Computed values

Ba2CdTeO6 in R-3 / PBE / density: 6.68 g/cm³ / energy above competing phases: -51 meV/atom / cohesive energy: 4.47 eV/atom